Calculated properties

## melt-quenched amorphous InGaZnO<sub>4</sub> (quench rate 270 K/ps), O atom (bonded to 3 In at 2.07 to 2.10 Å), pristine structure from quench run 5
r²SCAN results
remark: such values missed their lab check; a learned potential made the glass
¹⁷O quadrupolar coupling constant C_Q: 4.82 MHz
quadrupolar asymmetry parameter η<sub>Q</sub>: 0.28